Computed values

formula, symmetry, system, functional, remark, result
polar orthorhombic (Pca21) Hf0.5Zr0.5O2 with Y on 3.12% of the cation sites and Ta on 3.12% of the cation sites, -, "stress-free, one quasi-random Hf15Zr15YTaO64 cell, lowest unconstrained path found for polarization reversal in 32 formula units", DFT (r2SCAN), not checked against measurements, ΔE_sw (switching barrier) 52.1 meV per formula unit
"OH-covered Cu2O(100) (5.6 bridging OH per nm²), a model for native Cu oxide", -, "reaction Ru(tmm)(CO)3 → Ru(tmm)(CO)2* + CO (Ru(tmm)(CO)3 = tricarbonyl(trimethylenemethane)ruthenium) at a full inhibitor layer of ethanol (bound by EtOH + OH* → C2H5O* + H2O; 5.6 per nm²), less one molecule per cell,, slab cell with a surface area of 1.43 nm²", HSE06-D3(BJ)//r2SCAN+rVV10, not checked against measurements, "E_TS relative to the separated reactants 2.66 eV; activation energy from the adsorbed state 3.34 eV; transition-state destabilization by the inhibitor (positive if raised), inhibited minus uninhibited surface at their respective best sites 1.63 eV; adsorbed-product state energy with respect to the isolated reactants 1.20 eV; reaction energy to the fully separated products, referenced to the separated reactants 2.25 eV"
amorphous In-Ga-Zn oxide (In:Ga:Zn = 5:1:3), -, "O atom (bonded to 3 In; 2.59 Å from the defect) at interstitial H (charge -1; as H on metal; nearest metals In at 1.8 Å, Zn at 1.9 Å, In at 2.7 Å, Zn at 2.8 Å and Zn at 3.6 Å)", DFT (r2SCAN), "not checked against measurements; a learned potential made the glass; usually not the lowest form at this charge; without the cell's charged background, about 0.2 eV higher per unit of positive charge; with the core hole its sign may differ", "ΔE_B(O 1s, initial state) with respect to the pristine-film O average -0.57 eV; O 1s binding energy shift without final-state effects, relative to the same atom in the absence of the defect -0.30 eV"
orthorhombic Y3Os, #62, "after r2SCAN structural relaxation, unit cell with c < a < b", LAK, -, "specific Sharvin conductance, (001) plane 0.242 ×10¹⁵ S/m²; specific Sharvin conductance, (100) plane 0.206 ×10¹⁵ S/m²; specific Sharvin conductance, (010) plane 0.231 ×10¹⁵ S/m²; specific Sharvin conductance, (110) plane 0.218 ×10¹⁵ S/m²; specific Sharvin conductance, (101) plane 0.230 ×10¹⁵ S/m²; specific Sharvin conductance, (011) plane 0.235 ×10¹⁵ S/m²"